gas-phase reaction AlCl(OH)2 → Al(OH)2 + Cl by PBE0-D3(BJ) => Al-Cl distance to the leaving ligand in the reactant 2.081 Å, total Wiberg-Mayer bond order to the leaving ligand 0.94, relaxed force constant of the bond that breaks 270 N/m, Bader charge on the leaving ligand in the reactant -0.82 e, electronic dissociation energy to unrelaxed fragments 491 kJ/mol
the gas-phase reaction AlCl3 → AlCl2 + Cl by PBE0-D3(BJ) => Al-Cl distance to the leaving ligand in the reactant 2.068 Å, total Wiberg-Mayer bond order to the leaving ligand 0.96, relaxed force constant of the bond that breaks 283 N/m, Bader charge on the leaving ligand in the reactant -0.80 e, electronic dissociation energy to unrelaxed fragments 475 kJ/mol